Computed values

Task: estimate the PBEsol+DMFT at 600 K with a fixed double counting result for Ni2Pd6B [Pmmm, no. 47] (double counting: fixed, bands: pbesol, kelvin: 600).
Answer: magnetic-ion contribution to the states at the poorer edge of the DMFT gap (0 if there is no gap or a wide band sets it) 0.00 %

Task: estimate the r²SCAN+rVV10 result for Ag2TaSbO6 [C2/m, no. 12].
Answer: computed bandgap energy 2.42 eV

Q: What does DFT (r2SCAN) give for Ti3BO [R-3m, no. 166]?
A: The average volume per atom is 11.7 Å³ per atom.

Task: estimate the hybrid DFT (HSE06) result for Be3(BO3)(CO3)(OH) [P1, no. 1].
Answer: computed lowest direct bandgap 7.57 eV, ρ_calc 2.33 g/cm3 and decomposition energy (negative if stable) 39 meV/atom

Q: What does DFT (r2SCAN) give for SiP2N4S [P-1]?
A: The average volume per atom is 14.1 Å³ per atom.

Task: estimate the r²SCAN+U result for Ga3TiO6 [R-3m, no. 166].
Answer: E_f -2.24 eV/atom

Q: What does DFT (r2SCAN) give for ReCN [P-6m2, no. 187]?
A: The compression modulus is 383 GPa.

Q: What does DFT (r2SCAN) give for ZnAl3O5 [P6322, no. 182]?
A: The average volume per atom is 10.4 Å³ per atom.